Computed values

1. CdCl2-type MnCl₂, two-dimensional crystal, 3 layers thick: HSEsol (remark: not the ground state) theoretical band-gap energy 4.39 eV
2. bcc Fe, (111) surface plane, 4.9 Å thick film: PBEsol surface energy 3.18 J m⁻² [lab value: Fe (Im-3m): mean surface energy 1.95 J/m²]
3. HfVSi (#129), (100) surface plane, 5.4 Å thick film: PET-OMAD-S (machine-learned potential) surface energy 2.62 J m⁻²
4. ZrSeTe (#156), neutral H at an interstitial site (Hᵢ), supercell size: 27 atoms: SCAN N(E) within ~0.4 eV of EF 0.154 states/eV per atom
5. PtNiSi₂ (#99): MACE-MPA-0 (machine-learned potential) volume per atom 13.1 Å^3/atom
6. Ti2SiGe (P2/m), Zn substituting for Ge, under +1.5% of biaxial strain in the (001) plane (on the ordered crystal's own axes), 1 in 6: PBE N(E) within ~0.4 eV of EF 0.622 states/eV per atom
7. Sb2Te3, Bi substituting for Te (6-fold site) in a sheet, under -0.5% of biaxial strain in its plane, 4.76% Bi: LDA work function φ 4.88 eV
8. hcp Ru, (101̄0) surface plane, 4.7 Å thick film: PBEsol average distance from each atom to its closest neighbor 2.560 angstrom, film thickness t from the outermost nuclear positions 2.810 angstrom, minimum interatomic distance 2.560 angstrom
9. Rb2BiAsO6 (Fm-3m): LDA longitudinal acoustic velocity (polycrystalline average) 5.150 km s⁻¹, polycrystalline transverse sound velocity 3.416 km s⁻¹, θD from elastic constants 466.6 K
10. tetragonal LiH₂N, neutral Li vacancy (V_Li) (14-fold site), supercell size: 32 atoms: PBEsol avg. 1NN radial relaxation around the defect (+ outward, − inward) -0.111 angstrom, maximum change in position of a host atom 0.501 angstrom
11. ZnGaAlO₄ (#74), Ag-on-Zn substitution (Ag_Zn), on 1 of 4 sublattice sites: PBEsol (remark: doubtful) net magnetic moment of the simulation cell (spin only) 1 μ_B, highest spin moment of any atom 0.396 μ_B
12. Ru3HgC (R-3m): MS2 (remark: doubtful) N(E) within ~0.4 eV of EF 0.657 states/eV per atom, DOS spin polarization near EF -12.40 %